First-principles data

Formula; Case; Functional; Remark; Stable charge across the gap of Si [e]
interstitial Si near the interface of HfO2/SiO2 on Si(001); 2.5 Å into the amorphous HfO2 from interface 2, the first interface of SiO2 with HfO2, bonded to 1 Hf + 3 O at charge +2, bonded to 1 Hf + 3 O at charge 0; r²SCAN; "one site in one model; shallow levels aren't counted; includes a wider rearrangement of the stack"; 2
Si dangling bond (backed by two O and one Si) with B in place of the Si near the interface of SiO2 on Si(111); z = 1.4 Å into amorphous SiO2, with z = 0 at interface 1; HSE; "one site in one model; shallow levels aren't counted"; 0.00
Si_db + O (site back-bonded to three Si) near the interface of a Si2N2O film on a Si(001) substrate; in the silicon, 1.0 Å away from interface 2; r²SCAN; "one site in one model; shallow levels aren't counted; a lower structure may be missing; the passivant also bonds to other atoms"; -1
V_O + Cl near the HfO2/Si(001) interface; a-HfO2 region, 0.3 Å from interface 1 (top face of Si(001) facing HfO2); TASK; "one site in one model; shallow levels aren't counted; the defect moves or rebonds away from this site; includes a wider rearrangement of the stack"; 1
Zr on Si's site near the interface of Hf0.5Zr0.5O2/SiO2 on Si(001); 0.8 Å into the amorphous SiO2 from interface 3, the second interface of SiO2 with Hf0.5Zr0.5O2, at a site bonded to 4 O; HISS; "one site in one model; shallow levels aren't counted"; 0.00
an N dangling bond (backed by three Si) with added F near the interface of Si3N4 on Si(111); 5.1 Å into the amorphous Si3N4 from interface 1; HSE; "one site in one model; shallow levels aren't counted; a lower structure may be missing"; 0.00